Simulation summary

Compound, Case, Theory, Remark, Segregation energy from the same sort of site in bulk RuAl (negative if bound) (most stable site) [eV]
H in an interstitial site of the Σ3 (112)[1-10] symmetric tilt boundary of CsCl-type RuAl, boundary loaded with 1.15 solute atoms per nm², PBEsol, not checked against measurements, -0.35